tetragonal InScY2N4 (space group No. 139)
functional: PET-OMat-S+D3(BJ) (machine-learned potential)
energy relative to the I-4m2 order: 1.277 meV/atom

SrAl3Ga (space group Cmme)
functional: DFT (r2SCAN)
remark: doubtful: it includes the strain energy of another functional's geometry
energy relative to the I-4m2 order: -3.378 meV/atom

orthorhombic GeSc2Te4 (space group No. 66)
functional: DFT (LDA)
energy relative to the I-4m2 order: 12.75 meV/atom

orthorhombic HgCd2Te3 (space group No. 20)
functional: MACE-MPA-0 (machine-learned potential)
energy relative to the I-4m2 order: -0.280 meV/atom

Hf4CN2 (space group Cccm)
functional: DFT (PBE)
remark: doubtful: it includes the strain energy of another functional's geometry
energy relative to the I-4m2 order: 0.221 meV/atom